Relaxed structures from a DFT study of Re on In's site in InAl7N8 (Cm)

They can include metastable forms and reference structures, such as a clean host or a free molecule. Learned potentials proposed many of the starting structures, and made any amorphous part.

A periodic cell (Al28In3N32Re, charge -4, net moment 2 μB), relaxed in HSE06 with forces of up to 0.15 eV/Å left:
64
Lattice="-5.0701 6.3149 5.4776 5.0701 6.3149 -5.4776 -5.1002 6.3149 -5.4806" pbc="T T T"
Al -0.037 11.116 -8.29
N -0.714 9.521 -7.45
Al -2.601 9.491 -7.327
Al -2.515 12.629 -7.289
Al -2.599 15.767 -7.328
N -0.595 12.63 -7.229
Al -0.351 6.315 -5.461
Al -5.069 9.253 -5.482
N 2.07 9.433 -5.498
N -3.101 9.54 -5.457
In -0.033 9.52 -5.462
In -5.082 12.632 -5.467
N -2.97 12.628 -5.452
N -3.097 15.715 -5.459
Al -5.065 16.017 -5.484
N 1.704 6.315 -5.444
Al 2.487 7.824 -4.557
N -5.851 7.874 -4.492
Al -2.624 7.9 -4.54
N -5.71 10.864 -4.546
Al -2.506 11.075 -4.482
Al -2.506 14.182 -4.483
N -5.71 14.4 -4.546
N -5.859 17.386 -4.489
N -0.695 7.861 -4.424
N -0.625 11.189 -4.36
Al -5.107 7.829 -2.812
Al -5.142 11.002 -2.771
Al -5.142 14.258 -2.771
N -3.183 4.696 -2.676
Al -0.036 4.729 -2.71
N 1.875 4.774 -2.697
N -3.183 7.932 -2.677
Al -0.034 7.901 -2.71
N 1.878 7.854 -2.698
N -3.238 11.023 -2.724
N -3.238 14.235 -2.725
Al 0.04 11.175 -2.473
N -5.784 9.423 -1.974
N -5.694 12.63 -1.953
N -0.714 6.315 -1.949
Al -7.717 12.629 -1.89
Al -2.506 3.127 -1.828
N -0.598 3.155 -1.81
Al -2.605 6.314 -1.845
Al -2.506 9.502 -1.827
N -0.599 9.473 -1.81
Al -2.728 12.629 -1.767
N -0.921 12.631 -1.831
Re -9.641 12.623 -0.084
N -3.111 6.315 0.016
In -5.107 9.425 0.015
N -3.004 9.511 -0.02
N -7.59 12.633 -0.038
Al -5.076 6.314 0.111
Al -2.487 4.675 0.897
Al -2.488 7.956 0.898
Al -7.701 11.046 0.934
Al -2.589 11.119 0.922
N -5.696 7.755 1.117
N -5.768 11.085 1.053
N -3.102 4.679 2.658
N -3.104 7.949 2.66
Al -5.033 7.77 2.998

A periodic cell (Al28In3N32Re, charge -3, net moment 1 μB), relaxed in HSE06:
64
Lattice="-5.0701 6.3149 5.4776 5.0701 6.3149 -5.4776 -5.1002 6.3149 -5.4806" pbc="T T T"
Al -0.049 11.104 -8.288
N -0.722 9.51 -7.454
Al -2.611 9.492 -7.323
Al -2.522 12.629 -7.295
Al -2.61 15.766 -7.324
N -0.6 12.63 -7.241
Al -0.283 6.315 -5.452
Al -5.082 9.283 -5.465
N 2.066 9.441 -5.485
In -0.036 9.513 -5.47
N -3.113 9.554 -5.462
In -5.094 12.632 -5.471
N -2.983 12.629 -5.46
N -3.11 15.702 -5.463
Al -5.078 15.983 -5.467
N 1.731 6.315 -5.448
Al 2.496 7.828 -4.555
N -5.84 7.874 -4.506
Al -2.623 7.93 -4.55
N -5.724 10.876 -4.525
Al -2.52 11.081 -4.492
Al -2.52 14.177 -4.492
N -5.724 14.386 -4.525
N -5.845 17.386 -4.504
N -0.703 7.849 -4.433
N -0.639 11.188 -4.377
Al -5.118 7.84 -2.81
Al -5.118 11.006 -2.763
Al -5.118 14.254 -2.763
N -3.192 4.694 -2.685
Al -0.038 4.735 -2.713
N 1.874 4.769 -2.705
N -3.192 7.935 -2.686
Al -0.037 7.895 -2.713
N 1.875 7.86 -2.706
N -3.211 11.036 -2.713
N -3.211 14.223 -2.713
Al 0.004 11.14 -2.542
N -0.722 6.315 -1.952
N -5.791 9.435 -1.978
Al -7.633 12.629 -1.919
N -5.686 12.63 -1.929
Al -2.51 3.135 -1.82
N -0.596 3.155 -1.808
Al -2.616 6.315 -1.849
Al -2.51 9.494 -1.819
N -0.597 9.474 -1.808
Al -2.662 12.63 -1.756
N -0.818 12.63 -1.779
N -3.122 6.315 0.019
In -5.108 9.432 0.007
N -3.006 9.503 -0.007
Re -9.594 12.626 -0.021
N -7.651 12.631 -0.048
Al -5.083 6.314 0.091
Al -2.505 4.687 0.911
Al -2.505 7.944 0.911
Al -7.695 11.014 0.926
Al -2.577 11.116 0.923
N -5.774 11.096 1.044
N -5.71 7.756 1.1
N -3.135 4.709 2.691
N -3.137 7.919 2.692
Al -5.068 7.805 2.932

A periodic cell (Al28In3N32Re, net moment 2 μB), relaxed in HSE06 with forces of up to 0.29 eV/Å left:
64
Lattice="-5.0701 6.3149 5.4776 5.0701 6.3149 -5.4776 -5.1002 6.3149 -5.4806" pbc="T T T"
Al -0.042 11.076 -8.236
N -0.722 9.5 -7.456
Al -2.61 9.497 -7.322
Al -2.519 12.639 -7.297
N -0.596 12.634 -7.263
Al -2.622 15.791 -7.299
N -3.035 6.311 -5.459
N 1.894 6.324 -5.455
N -3.146 9.492 -5.46
In -0.003 9.482 -5.499
N 2.111 9.459 -5.458
In -5.092 12.626 -5.48
N -2.982 12.642 -5.466
Al -0.048 6.32 -5.446
N -3.162 15.793 -5.448
Al -5.118 15.859 -5.445
N -0.682 7.796 -4.477
N -5.737 7.884 -4.487
Al -2.555 7.926 -4.526
Al 2.527 7.872 -4.514
N -5.742 10.907 -4.486
Al -2.551 11.066 -4.527
N -0.665 11.164 -4.458
Al -2.54 14.212 -4.514
N -5.734 14.348 -4.49
N -5.71 17.401 -4.524
N -3.196 4.726 -2.706
Al -0.024 4.773 -2.735
N 1.9 4.774 -2.726
Al -5.113 7.883 -2.713
N -3.196 7.917 -2.719
Al -0.026 7.877 -2.725
N 1.893 7.885 -2.71
Al -5.114 11.023 -2.738
N -3.197 11.035 -2.719
Al -0.017 11.029 -2.727
Al -5.108 14.245 -2.739
N -3.186 14.225 -2.705
N -0.718 6.325 -1.955
N -5.803 9.46 -1.963
N -0.735 12.597 -1.91
Al -2.507 3.167 -1.823
N -0.598 3.194 -1.834
Al -2.605 6.319 -1.827
Al -2.509 9.48 -1.827
N -0.588 9.467 -1.821
N -5.678 12.637 -1.827
Al -2.661 12.622 -1.819
Al -7.597 12.666 -1.847
Al -0.002 3.085 0
N -3.138 6.322 0.031
In -5.07 9.474 0.004
N -2.957 9.503 0.004
Al -5.095 6.327 0.06
Al -2.512 7.921 0.937
Al -2.492 11.09 0.945
Al -2.52 4.731 0.953
N -5.724 7.791 1.049
Al -7.641 11.038 0.97
N -5.761 11.169 0.997
N -3.139 7.906 2.735
N -3.175 4.768 2.774
Al -5.056 7.899 2.815
Re -4.935 6.492 5.262

A periodic cell (Al28In3N32Re, charge -2, net moment 2 μB), relaxed in HSE06:
64
Lattice="-5.0701 6.3149 5.4776 5.0701 6.3149 -5.4776 -5.1002 6.3149 -5.4806" pbc="T T T"
Al -0.036 11.079 -8.236
N -0.724 9.477 -7.437
Al -2.619 9.46 -7.295
Al -2.524 12.607 -7.271
Al -2.619 15.754 -7.295
N -0.603 12.607 -7.218
In -0.025 9.463 -5.463
Re -4.589 6.293 -5.374
Al -0.205 6.292 -5.446
N 1.777 6.292 -5.441
Al -5.113 9.287 -5.428
N 2.083 9.414 -5.45
N -3.15 9.484 -5.432
In -5.096 12.607 -5.447
N -2.987 12.607 -5.437
Al -0.021 12.607 -5.382
N -3.15 15.731 -5.432
Al -5.113 15.927 -5.428
N -5.834 7.82 -4.464
Al 2.494 7.805 -4.513
Al -2.619 7.869 -4.501
N -5.732 10.856 -4.49
Al -2.533 11.04 -4.487
Al -2.533 14.175 -4.487
N -5.732 14.358 -4.49
N -5.834 17.395 -4.465
N -0.707 7.798 -4.425
N -0.651 11.144 -4.404
Al -5.106 7.821 -2.758
Al -0.04 4.719 -2.692
N 1.87 4.743 -2.677
N 1.87 7.842 -2.677
Al -0.041 7.866 -2.692
Al -5.087 10.982 -2.74
N -3.177 11.015 -2.689
Al -5.087 14.232 -2.739
N -3.177 14.2 -2.689
N -3.178 4.672 -2.642
N -3.178 7.912 -2.642
Al -0.01 11.089 -2.614
N -5.794 9.422 -1.959
N -0.723 6.292 -1.923
Al -7.556 12.607 -1.949
N -5.64 12.607 -1.911
Al -2.497 3.114 -1.79
N -0.584 3.123 -1.786
Al -2.612 6.292 -1.802
Al -2.497 9.471 -1.79
N -0.584 9.462 -1.786
Al -2.587 12.607 -1.751
N -0.714 12.607 -1.825
N -7.731 12.607 -0.131
In -5.095 9.437 0.014
N -2.987 9.485 0.028
N -3.128 6.292 0.056
Al -2.514 4.669 0.944
Al -2.514 7.915 0.943
Al -7.689 11.03 0.977
Al -2.575 11.095 0.964
N -5.721 7.756 1.073
N -5.777 11.102 1.053
N -3.151 4.705 2.729
N -3.151 7.88 2.729
Al -5.08 7.81 2.864

A periodic cell (Al28In3N32Re, charge -2), relaxed in HSE06 with forces of up to 0.19 eV/Å left:
64
Lattice="-5.0701 6.3149 5.4776 5.0701 6.3149 -5.4776 -5.1002 6.3149 -5.4806" pbc="T T T"
Al -0.038 11.087 -8.272
N -0.725 9.489 -7.44
Al -2.616 9.465 -7.301
Al -2.524 12.607 -7.278
Al -2.616 15.75 -7.301
N -0.603 12.607 -7.235
N 2.078 9.418 -5.451
In -0.026 9.482 -5.465
In -5.098 12.607 -5.454
Re -4.469 6.292 -5.447
Al -0.198 6.292 -5.433
N 1.77 6.292 -5.43
Al -5.113 9.31 -5.433
N -3.146 9.505 -5.434
N -2.988 12.607 -5.443
Al -0.024 12.607 -5.387
N -3.146 15.71 -5.434
Al -5.113 15.905 -5.433
N -5.804 7.831 -4.515
Al 2.519 7.81 -4.529
Al -2.596 7.928 -4.473
N -5.738 10.866 -4.489
Al -2.537 11.053 -4.482
Al -2.538 14.162 -4.482
N -5.738 14.349 -4.489
N -5.804 17.384 -4.515
N -0.699 7.812 -4.427
N -0.656 11.157 -4.385
Al -5.109 7.813 -2.794
Al -0.029 4.717 -2.697
N 1.883 4.743 -2.689
N 1.883 7.842 -2.689
Al -0.029 7.868 -2.697
Al -5.11 10.984 -2.732
N -3.198 11.016 -2.688
Al -5.11 14.23 -2.732
N -3.198 14.199 -2.688
N -3.182 4.663 -2.644
N -3.182 7.921 -2.644
Al -0.02 11.103 -2.58
N -5.795 9.411 -1.963
N -0.72 6.292 -1.934
Al -7.605 12.607 -1.929
N -5.677 12.607 -1.886
Al -2.503 3.111 -1.786
N -0.586 3.13 -1.786
Al -2.613 6.292 -1.813
Al -2.503 9.474 -1.786
N -0.586 9.454 -1.786
N -0.762 12.607 -1.753
Al -2.622 12.607 -1.741
N -3.132 6.292 0.048
In -5.096 9.417 0.012
N -2.992 9.482 0.026
N -7.7 12.607 -0.042
Al -2.521 4.673 0.944
Al -2.521 7.912 0.944
Al -2.551 11.09 0.949
Al -7.666 10.971 1.005
N -5.726 7.742 1.093
N -5.769 11.088 1.05
N -3.158 4.698 2.727
N -3.158 7.887 2.727
Al -5.09 7.797 2.897

A periodic cell (Al28In3N32Re, charge -1, net moment 1 μB), relaxed in HSE06 with forces of up to 0.12 eV/Å left:
64
Lattice="-5.0701 6.3149 5.4776 5.0701 6.3149 -5.4776 -5.1002 6.3149 -5.4806" pbc="T T T"
Al -0.019 11.085 -8.199
N -0.714 9.505 -7.43
Al -2.599 9.481 -7.292
Al -2.49 12.624 -7.282
Al -2.583 15.757 -7.309
N -0.573 12.629 -7.225
N 2.143 9.427 -5.467
In 0.024 9.465 -5.467
In -5.065 12.645 -5.466
N -3.133 15.786 -5.454
Al -5.083 15.933 -5.479
N -3.082 6.333 -5.407
Al -0.082 6.319 -5.443
N 1.866 6.312 -5.44
Al -5.079 9.362 -5.442
N -3.131 9.479 -5.441
N -2.954 12.629 -5.448
N -0.694 7.786 -4.47
Al 2.627 7.84 -4.524
N -5.656 7.862 -4.455
Al -2.593 7.883 -4.5
N -5.7 10.904 -4.504
Al -2.515 11.051 -4.497
Al -2.529 14.218 -4.516
N -5.716 14.382 -4.498
N -5.699 17.424 -4.47
N -0.62 11.147 -4.409
N -3.177 4.719 -2.688
Al -0.011 4.767 -2.725
N 1.914 4.759 -2.706
N 1.924 7.85 -2.716
Al -5.074 7.868 -2.718
N -3.168 7.912 -2.671
Al -0.005 7.85 -2.736
Al -5.128 11.017 -2.736
N -3.203 11.026 -2.704
Al -5.132 14.25 -2.735
N -3.211 14.241 -2.718
Al 0.082 11.004 -2.648
N -0.851 12.674 -2.078
N -5.771 9.445 -1.955
N -0.694 6.309 -1.938
Al -2.492 3.156 -1.822
N -0.575 3.19 -1.82
Al -2.582 6.315 -1.813
N -0.58 9.41 -1.834
Al -2.485 9.471 -1.812
Al -7.702 12.593 -1.778
N -5.702 12.631 -1.827
Al -2.735 12.639 -1.818
Re -0.057 12.568 -0.445
N -3.111 6.311 0.045
In -5.051 9.499 -0.004
N -2.937 9.506 0.026
Al -5.072 6.311 0.087
Al -2.473 4.702 0.931
N -5.707 7.812 1.022
Al -2.49 7.915 0.951
Al -7.663 11.074 0.957
Al -2.489 11.095 0.965
N -5.767 11.165 1.016
N -3.082 4.69 2.712
Al -5.047 7.949 2.759
N -3.14 7.893 2.752

A periodic cell (Al28In3N32Re, charge -1, net moment 3 μB), relaxed in HSE06 with forces of up to 0.27 eV/Å left:
64
Lattice="-5.0701 6.3149 5.4776 5.0701 6.3149 -5.4776 -5.1002 6.3149 -5.4806" pbc="T T T"
Al -0.03 11.068 -8.201
N -0.717 9.493 -7.428
Al -2.603 9.478 -7.302
Al -2.503 12.63 -7.288
Al -2.601 15.779 -7.308
N -0.583 12.631 -7.246
N 1.894 6.313 -5.45
Al -5.098 9.36 -5.461
N 2.12 9.447 -5.468
In 0.009 9.474 -5.469
In -5.076 12.634 -5.471
N -2.965 12.629 -5.456
Al -5.091 15.909 -5.467
N -2.977 6.307 -5.422
Al -0.054 6.314 -5.444
N -3.138 9.474 -5.446
N -3.132 15.78 -5.449
N -0.674 7.785 -4.467
N -5.728 7.882 -4.483
Al -2.56 7.898 -4.511
Al 2.576 7.861 -4.521
N -5.72 10.903 -4.5
Al -2.528 11.051 -4.51
Al -2.528 14.208 -4.512
N -5.72 14.362 -4.498
N -5.714 17.378 -4.46
N -0.641 11.155 -4.431
N -3.183 4.718 -2.698
Al -0.013 4.76 -2.72
N 1.908 4.761 -2.705
Al -5.105 7.873 -2.743
N -3.187 7.91 -2.7
Al -0.014 7.868 -2.723
N 1.907 7.866 -2.708
Al -5.118 11.018 -2.742
N -3.2 11.03 -2.713
Al 0.014 11.059 -2.651
Al -5.12 14.246 -2.739
N -3.205 14.235 -2.716
N -5.785 9.451 -1.962
N -0.801 12.655 -1.997
N -0.704 6.314 -1.946
Al -2.499 3.155 -1.823
N -0.587 3.184 -1.824
Al -2.593 6.315 -1.822
N -0.591 9.443 -1.829
Al -2.499 9.474 -1.824
Al -7.637 12.625 -1.812
N -5.679 12.629 -1.83
Al -2.676 12.637 -1.825
N -3.122 6.316 0.035
In -5.055 9.473 -0.005
N -2.943 9.502 0.012
Al -5.083 6.316 0.077
Al -2.497 4.713 0.941
Al -2.496 7.918 0.945
N -5.71 7.797 1.036
Al -7.621 11.037 0.968
Al -2.494 11.085 0.965
N -5.738 11.154 1.011
N -3.13 4.732 2.736
N -3.134 7.895 2.742
Al -5.058 7.901 2.808
Re -4.929 6.276 5.176

A periodic cell (Al28In3N32Re, charge +1, net moment 3 μB), relaxed in HSE06 with forces of up to 0.26 eV/Å left:
64
Lattice="-5.0701 6.3149 5.4776 5.0701 6.3149 -5.4776 -5.1002 6.3149 -5.4806" pbc="T T T"
Al -0.017 11.063 -8.173
N -0.724 9.488 -7.444
Al -2.614 9.479 -7.308
Al -2.522 12.63 -7.294
N -0.6 12.63 -7.267
Al -2.614 15.78 -7.308
N 1.956 6.315 -5.458
Al -5.103 9.456 -5.458
N -3.167 9.468 -5.454
In -0.005 9.465 -5.485
N 2.115 9.455 -5.463
In -5.09 12.629 -5.474
N -2.983 12.63 -5.465
Al -5.104 15.803 -5.457
N -3.168 15.791 -5.454
Al -0.027 6.314 -5.447
Al -0.027 12.63 -5.423
N -0.698 7.772 -4.483
N -5.713 7.877 -4.478
Al -2.583 7.895 -4.521
Al 2.525 7.889 -4.508
N -5.743 10.915 -4.472
Al -2.547 11.052 -4.526
N -0.663 11.153 -4.458
Al -2.546 14.208 -4.525
N -5.743 14.344 -4.472
N -5.712 17.383 -4.478
N -3.183 4.719 -2.707
Al -0.032 4.762 -2.729
N 1.894 4.757 -2.716
Al -5.088 7.882 -2.695
N -3.183 7.91 -2.707
Al -0.032 7.867 -2.729
N 1.894 7.873 -2.717
Al -5.104 11.024 -2.726
N -3.178 11.038 -2.711
Al 0.015 11.033 -2.736
Al -5.104 14.235 -2.726
N -3.178 14.221 -2.711
N -5.794 9.456 -1.967
N -0.713 6.315 -1.947
Al -7.602 12.63 -1.853
N -0.657 12.63 -1.922
Al -2.5 3.155 -1.823
N -0.579 3.157 -1.816
Al -2.597 6.315 -1.818
Al -2.5 9.474 -1.823
N -0.579 9.473 -1.816
N -5.678 12.63 -1.811
Al -2.628 12.63 -1.844
Re -0.056 12.632 -0.077
N -3.142 6.315 0.033
In -5.074 9.48 -0.007
N -2.954 9.49 0.015
N -8.229 12.629 -0.021
Al -2.523 4.728 0.949
Al -2.523 7.902 0.949
N -5.733 7.792 1.019
Al -7.653 11.048 0.958
Al -2.545 11.055 0.969
N -5.769 11.172 0.995
Al -5.055 7.912 2.742
N -3.156 4.746 2.758
N -3.156 7.884 2.758

A periodic cell (Al28In3N32Re, charge +1, net moment 1 μB), relaxed in HSE06 with forces of up to 0.15 eV/Å left:
64
Lattice="-5.0701 6.3149 5.4776 5.0701 6.3149 -5.4776 -5.1002 6.3149 -5.4806" pbc="T T T"
Al 0.007 11.049 -8.179
N -0.721 9.494 -7.447
Al -2.611 9.48 -7.309
Al -2.516 12.629 -7.305
N -0.588 12.629 -7.283
Al -2.611 15.779 -7.309
N -3.214 6.315 -5.464
N 1.981 6.315 -5.455
Al -5.081 9.476 -5.458
N -3.155 9.479 -5.457
In -0.013 9.466 -5.484
N 2.106 9.461 -5.466
In -5.082 12.63 -5.478
N -2.976 12.629 -5.474
Al -5.081 15.784 -5.457
N -3.154 15.78 -5.456
Al -0.026 6.315 -5.444
Al -0.021 12.629 -5.428
N -0.7 7.771 -4.482
N -5.697 7.925 -4.493
Al -2.6 7.881 -4.536
Al 2.537 7.907 -4.51
N -5.742 10.923 -4.474
Al -2.544 11.056 -4.525
N -0.66 11.159 -4.453
Al -2.544 14.203 -4.525
N -5.742 14.337 -4.474
N -5.696 17.337 -4.497
N -3.168 4.717 -2.703
Al -0.029 4.762 -2.733
N 1.899 4.755 -2.722
Al -5.063 7.896 -2.699
N -3.168 7.912 -2.703
Al -0.029 7.867 -2.732
N 1.898 7.874 -2.721
Al -5.114 11.026 -2.723
N -3.183 11.037 -2.71
Al 0.026 11.02 -2.738
Al -5.113 14.233 -2.723
N -3.183 14.222 -2.71
N -5.791 9.451 -1.968
N -0.707 6.314 -1.949
N -0.669 12.628 -1.911
Al -2.496 3.156 -1.821
N -0.573 3.158 -1.813
Al -2.593 6.315 -1.816
Al -2.496 9.473 -1.821
N -0.573 9.471 -1.813
Al -7.628 12.63 -1.805
N -5.688 12.63 -1.803
Al -2.642 12.629 -1.849
Re -0.21 12.636 -0.073
N -3.14 6.315 0.036
In -5.082 9.478 -0.005
N -2.964 9.484 0.012
Al -7.67 11.064 0.942
Al -2.523 4.731 0.952
N -5.731 7.785 1.025
Al -2.523 7.899 0.951
Al -2.53 11.038 0.967
N -5.77 11.173 0.996
Al -5.044 7.923 2.74
N -3.153 4.747 2.763
N -3.153 7.882 2.763

A periodic cell (Al28In3N32Re, charge +4), relaxed in DD-RSH-CAM with forces of up to 0.15 eV/Å left:
64
Lattice="-5.0701 6.3149 5.4776 5.0701 6.3149 -5.4776 -5.1002 6.3149 -5.4806" pbc="T T T"
Re -0.036 12.63 -10.94
Al 0.013 11.063 -8.107
N -0.718 9.504 -7.466
Al -2.599 9.492 -7.323
Al -2.526 12.63 -7.296
N -0.595 12.63 -7.28
Al -2.599 15.767 -7.323
N -3.3 6.315 -5.473
Al -0.082 6.315 -5.456
N 1.883 6.315 -5.451
N 2.114 9.445 -5.46
N -3.157 9.488 -5.461
In -0.018 9.483 -5.489
Al -5.062 9.555 -5.52
In -5.091 12.63 -5.475
N -2.983 12.63 -5.476
Al -5.062 15.704 -5.52
N -3.157 15.771 -5.462
N -5.662 7.798 -4.598
N -5.662 17.462 -4.598
N -0.717 7.779 -4.494
Al 2.413 7.877 -4.531
Al -2.553 8.006 -4.464
N -5.742 10.905 -4.471
Al -2.538 11.086 -4.516
Al -2.538 14.174 -4.516
N -5.742 14.354 -4.471
N -0.657 11.173 -4.425
N -3.185 4.712 -2.703
Al -0.03 4.781 -2.74
N 1.906 4.759 -2.735
Al -0.03 7.849 -2.74
N -3.185 7.918 -2.703
N 1.906 7.87 -2.735
Al -5.101 11.015 -2.732
N -3.168 11.049 -2.701
Al 0.042 10.967 -2.746
Al -5.101 14.244 -2.732
N -3.168 14.21 -2.701
Al -5.057 7.881 -2.629
N -0.708 6.315 -1.952
N -5.788 9.441 -1.989
Al -7.581 12.63 -1.961
Al -2.498 3.14 -1.81
N -0.577 3.171 -1.823
Al -2.58 6.315 -1.811
Al -2.498 9.49 -1.81
N -0.577 9.459 -1.823
N -5.7 12.63 -1.819
Al -2.741 12.63 -1.805
N -0.601 12.63 -1.689
N -3.132 6.315 0.032
In -5.088 9.461 -0.012
N -2.956 9.5 0.017
Al -5.079 6.315 0.073
Al -2.519 4.722 0.935
Al -2.519 7.908 0.935
Al -2.657 11.068 0.947
Al -7.623 10.938 1.014
N -5.787 11.166 0.983
N -5.727 7.771 1.053
Al -5.028 7.978 2.732
N -3.157 4.74 2.762
N -3.157 7.889 2.762

A periodic cell (Al28In3N32Re, charge +3, net moment 1 μB), relaxed in DD-RSH-CAM:
64
Lattice="-5.0701 6.3149 5.4776 5.0701 6.3149 -5.4776 -5.1002 6.3149 -5.4806" pbc="T T T"
Al 0 11.057 -8.139
N -0.72 9.499 -7.464
Al -2.605 9.486 -7.319
Al -2.525 12.63 -7.299
N -0.596 12.63 -7.291
Al -2.605 15.773 -7.319
N -3.252 6.315 -5.457
Al -0.063 6.315 -5.453
Re 5.049 6.315 -5.457
Al -5.068 9.536 -5.509
N -3.151 9.486 -5.46
In -0.017 9.483 -5.487
N 2.115 9.45 -5.459
In -5.091 12.63 -5.479
N -2.982 12.63 -5.476
Al -5.068 15.723 -5.509
N -3.151 15.773 -5.46
N 1.904 6.315 -5.445
N -5.656 7.86 -4.605
N -5.656 17.4 -4.605
N -0.712 7.778 -4.494
Al 2.454 7.882 -4.528
Al -2.563 7.964 -4.48
N -5.742 10.913 -4.471
Al -2.54 11.077 -4.516
Al -2.54 14.182 -4.516
N -5.742 14.347 -4.471
N -0.658 11.174 -4.429
N -3.189 4.712 -2.704
Al -0.029 4.774 -2.743
N 1.908 4.758 -2.734
Al -5.07 7.888 -2.661
N -3.189 7.917 -2.704
Al -0.029 7.856 -2.743
N 1.908 7.872 -2.734
Al -5.102 11.024 -2.728
N -3.174 11.047 -2.702
Al 0.026 11.004 -2.73
Al -5.102 14.235 -2.728
N -3.174 14.212 -2.702
N -0.709 6.315 -1.957
N -5.79 9.446 -1.987
Al -7.602 12.63 -1.897
Al -2.499 3.144 -1.815
N -0.576 3.169 -1.828
Al -2.587 6.315 -1.814
Al -2.499 9.486 -1.814
N -0.576 9.461 -1.828
N -5.702 12.63 -1.812
Al -2.687 12.63 -1.808
N -0.664 12.63 -1.728
N -3.136 6.315 0.032
In -5.087 9.462 -0.009
N -2.955 9.494 0.019
Al -5.085 6.315 0.064
Al -2.521 4.727 0.946
Al -2.521 7.903 0.946
Al -2.616 11.063 0.95
N -5.728 7.77 1.049
Al -7.633 10.981 0.998
N -5.782 11.167 0.983
Al -5.044 7.941 2.748
N -3.162 4.747 2.768
N -3.162 7.883 2.768

A periodic cell (Al28In3N32Re, charge +2, net moment 2 μB), relaxed in DD-RSH-CAM:
64
Lattice="-5.0701 6.3149 5.4776 5.0701 6.3149 -5.4776 -5.1002 6.3149 -5.4806" pbc="T T T"
Al -0.004 11.052 -8.164
N -0.723 9.494 -7.458
Al -2.61 9.484 -7.316
Al -2.521 12.63 -7.302
N -0.593 12.63 -7.289
Al -2.61 15.776 -7.316
N -3.203 6.315 -5.464
N 1.929 6.315 -5.451
Re 5.02 6.315 -5.475
Al -5.084 9.507 -5.483
N -3.157 9.482 -5.458
In -0.015 9.479 -5.485
N 2.11 9.458 -5.463
In -5.091 12.63 -5.48
N -2.982 12.63 -5.476
Al -5.084 15.753 -5.482
N -3.157 15.778 -5.458
Al -0.047 6.315 -5.448
Al -0.02 12.63 -5.422
N -0.703 7.777 -4.49
N -5.691 7.882 -4.546
Al -2.572 7.925 -4.508
Al 2.494 7.891 -4.526
N -5.744 10.917 -4.469
Al -2.542 11.068 -4.52
Al -2.542 14.191 -4.52
N -5.744 14.343 -4.469
N -5.691 17.377 -4.546
N -0.661 11.17 -4.439
N -3.182 4.715 -2.709
Al -0.028 4.768 -2.74
N 1.904 4.756 -2.731
Al -5.074 7.892 -2.686
N -3.182 7.915 -2.709
Al -0.028 7.862 -2.74
N 1.904 7.874 -2.731
Al -5.105 11.027 -2.724
N -3.176 11.045 -2.705
Al 0.016 11.022 -2.727
Al -5.105 14.233 -2.724
N -3.175 14.214 -2.705
N -0.709 6.315 -1.957
N -5.793 9.45 -1.98
Al -7.61 12.63 -1.861
Al -2.499 3.151 -1.819
N -0.576 3.165 -1.821
Al -2.592 6.315 -1.82
Al -2.499 9.479 -1.819
N -0.576 9.465 -1.821
N -5.697 12.63 -1.809
Al -2.651 12.63 -1.82
N -0.649 12.63 -1.803
N -3.138 6.315 0.031
In -5.085 9.466 -0.008
N -2.96 9.486 0.015
Al -2.524 4.729 0.949
Al -2.524 7.901 0.949
N -5.731 7.774 1.039
Al -7.642 11.019 0.97
Al -2.576 11.054 0.952
N -5.773 11.168 0.988
N -3.162 4.747 2.766
Al -5.054 7.923 2.75
N -3.162 7.883 2.766

A periodic cell (Al28In3N32Re, charge +1, net moment 1 μB), relaxed in DD-RSH-CAM:
64
Lattice="-5.0701 6.3149 5.4776 5.0701 6.3149 -5.4776 -5.1002 6.3149 -5.4806" pbc="T T T"
Al 0.005 11.046 -8.164
N -0.722 9.489 -7.445
Al -2.61 9.481 -7.308
Al -2.514 12.633 -7.305
N -0.588 12.633 -7.291
Al -2.612 15.78 -7.314
N -3.213 6.319 -5.462
N 1.985 6.312 -5.452
Al -5.08 9.475 -5.457
N -3.15 9.484 -5.456
In -0.012 9.469 -5.477
N 2.108 9.463 -5.465
In -5.083 12.626 -5.48
N -2.973 12.632 -5.474
Al -5.081 15.766 -5.463
N -3.154 15.779 -5.457
Al -0.038 6.316 -5.443
Al -0.022 12.633 -5.43
N -0.703 7.774 -4.483
N -5.692 7.923 -4.517
Al -2.603 7.884 -4.53
Al 2.552 7.906 -4.517
N -5.742 10.923 -4.472
Al -2.539 11.06 -4.524
Al -2.538 14.202 -4.523
N -5.742 14.332 -4.47
N -5.703 17.319 -4.485
N -0.658 11.168 -4.449
N -3.171 4.718 -2.706
Al -0.03 4.765 -2.735
N 1.9 4.756 -2.722
Al -5.07 7.899 -2.72
N -3.173 7.916 -2.703
Al -0.027 7.868 -2.738
N 1.901 7.876 -2.727
Al -5.111 11.029 -2.725
N -3.181 11.044 -2.71
Al 0.019 11.04 -2.731
Al -5.111 14.231 -2.722
N -3.183 14.221 -2.711
N -0.706 6.318 -1.953
N -5.795 9.454 -1.978
N -0.669 12.649 -1.89
Al -2.494 3.155 -1.82
N -0.572 3.164 -1.817
Al -2.591 6.318 -1.822
Al -2.498 9.478 -1.82
N -0.574 9.477 -1.816
Al -7.636 12.626 -1.807
N -5.694 12.63 -1.802
Al -2.633 12.633 -1.842
N -3.138 6.316 0.031
In -5.086 9.476 -0.012
N -2.963 9.48 0.014
Re -0.201 12.569 -0.042
Al -2.521 4.731 0.95
Al -7.665 11.063 0.942
N -5.728 7.784 1.027
Al -2.522 7.897 0.953
Al -2.547 11.035 0.967
N -5.77 11.172 0.993
Al -5.047 7.923 2.745
N -3.158 4.748 2.761
N -3.154 7.884 2.764
